First-principles data

YPdGa<sub>2</sub> (space group Cmcm), (010) face, t<sub>film</sub> = 15.0 Å / HSE (remark: doubtful: it includes the strain energy of another functional's geometry) / surface energy: 1.24 J/m2
MgZn3Se2Te2 (space group Cmm2) / GGA-PBEsol / volume: 26.2 Å³/atom